{"compound": "α-cristobalite SiO2(101) surface with 4.9 single silanol groups per nm²", "system": "C atom (in C8H14HfNO; bonded to H, 2 C and Hf; one of 5 alike) of the adsorbed product of the step O-Hf(C5H5)(NMe2)2* + MeOH → O-Hf(C5H5)(NMe2)(OMe)* + HNMe2 (earlier: HfCp(NMe2)3 binds at O-H and loses NMe2 as HNMe2), adsorbate coverage of 0.61 per nm²", "method": "PBEsol ΔSCF on r2SCAN+rVV10 geometries", "remark": "its lab check passed, but had no case like this; the product may have lower forms", "C 1s core-electron binding energy (CEBE) from the adsorbate-free substrate's vacuum level on a scale anchored to one measured line [eV]": 290.28}